DFT results

Formula  System  Theory  Remark  Result
isolated slab with 6 metal-atom layers built from bulk P42/nmc ZrO2 in the (110) orientation  hkl in the 3.6 × 3.6 × 5.2 Å cell setting, 1 H2O/26 Å² adsorbed on each face  r²SCAN+rVV10  not checked against measurements; it may have no barrier to the lower form; sensitive to the arrangement of H; only metastable  percentage change from bulk in the separation of cation layers 1 and 2 (labelled from the surface whose vacuum level is higher) 1.2 %; percentage change from bulk in the separation of cation layers 2 and 3 (labelled from the surface whose vacuum level is higher) 0.2 %; percentage change from bulk in the separation of cation layers 3 and 4 (labelled from the surface whose vacuum level is higher) 0.1 %; percentage change from bulk in the separation of cation layers 4 and 5 (labelled from the surface whose vacuum level is higher) 0.8 %; percentage change from bulk in the separation of cation layers 5 and 6 (labelled from the surface whose vacuum level is higher) -0.4 %
a free-standing (011) film of 8 cation layers cut from monoclinic (P21/c) HfO2  2×1 cell, bare  r²SCAN+rVV10  this method missed its lab check  percentage change from bulk in the separation of cation layers 1 and 2 (labelled from the surface inwards, mean of upper and lower faces) -17.8 %; percentage change from bulk in the separation of cation layers 2 and 3 (labelled from the surface inwards, mean of upper and lower faces) 6.2 %; percentage change from bulk in the separation of cation layers 3 and 4 (labelled from the surface inwards, mean of upper and lower faces) -3.4 %; percentage change from bulk in the separation of cation layers 4 and 5 (labelled from the surface inwards, mean of upper and lower faces) 1.8 %
unsupported (010) nanosheet comprising 6 cationic layers of antipolar Pbca-Hf0.5Zr0.5O2  indices in the a, b, c = 10.0, 5.2, 5.1 Å setting, Hf/Zr alternating plane by plane, after adsorption of 5 H2O per side per 51 Å² cell  r²SCAN+rVV10  not checked against measurements; some molecules are loosely bound and turn easily; sensitive to the arrangement of H  percentage change from bulk in the separation of cation layers 1 and 2 (labelled from the surface whose vacuum level is higher) 0.6 %; percentage change from bulk in the separation of cation layers 2 and 3 (labelled from the surface whose vacuum level is higher) 0.0 %; percentage change from bulk in the separation of cation layers 3 and 4 (labelled from the surface whose vacuum level is higher) 0.0 %; percentage change from bulk in the separation of cation layers 4 and 5 (labelled from the surface whose vacuum level is higher) 0.0 %; percentage change from bulk in the separation of cation layers 5 and 6 (labelled from the surface whose vacuum level is higher) 0.6 %